Computed values

DFT-r2SCAN run on scheelite-type KTcO4, (101) surface, outermost layer K, subsurface O finished: specific surface energy = 0.22 J m⁻²
r2SCAN+rVV10 run on ScSbTe3 in Pnma, (001) surface, ending in Te over Sb finished: specific surface energy = 0.18 J m⁻²
DFT-r2SCAN run on c-TiS2, (111) surface, outermost layer half a plane of Ti, subsurface 4 S finished: specific surface energy = 0.63 J m⁻²
DFT-r2SCAN run on BaGe5 in Imma, (100) surface, ending in BaGe5 over BaGe5 finished: specific surface energy = 0.47 J m⁻²
DFT-r2SCAN run on Y3C4 in P4/mnc, tetragonal, (100) surface, outermost layer Y3C3, subsurface 2 C, Y3C3, Y3C4, Y3C3, 2 C, Y3C3, Y3C3, 2 C, Y3C3, Y3C4, Y3C3, 2 C, Y3C3 and 2 Y finished: specific surface energy = 1.41 J m⁻²
r2SCAN+U run on BaNi2(AsO4)2 in R-3, rhombohedral, (01-15) surface, outermost layer O, subsurface O finished: specific surface energy = 0.82 J m⁻²
r2SCAN+rVV10 run on AuInSe2 in I-42m, (103) surface, ending in Se over In finished: specific surface energy = 0.44 J m⁻²
DFT-r2SCAN run on antiperovskite Mn3NiN in Pm-3m, (110) surface, ending in half a plane of Mn over MnNiN finished: specific surface energy = 1.66 J m⁻²
DFT-r2SCAN run on Gd2Ti4O11 in C2/c, (100) surface, ending in O over Gd finished: specific surface energy = 1.01 J m⁻²
DFT-r2SCAN run on SrZnSbF in P4/nmm, tetragonal, (101) surface, outermost layer Sb, subsurface ZnF finished: specific surface energy = 0.55 J m⁻²
DFT-r2SCAN run on Ca6FeN5 in P63/mcm, (10-12) surface, ending in Ca over N, Ca, N, Ca and Fe finished: specific surface energy = 0.84 J m⁻²
r2SCAN+rVV10 run on Ge2SiS4 in P2_1/c, monoclinic, (010) surface, outermost layer S, subsurface 2 S finished: specific surface energy = 0.18 J m⁻²